According to PBEsol, the Σ3 (11-1)/(-1-15)[1-10] asymmetric tilt grain boundary in fcc Cu (tension along z (GB normal) at 0 K, εxx = εyy = 0, 39-site bicrystal, min. width 2.5 Å, inter-GB distance 14 Å, ENCUT = 450 eV, εzz referred to the pure bicrystal length, σzz > 0 for tension) (remark: not fully relaxed; a rearranged structure's, as it has already given way in part) has a normal stress at 18% elongation of 13.2 GPa, a normal stress at 21% elongation of 12.5 GPa and a normal stress at 24% elongation of 12.6 GPa.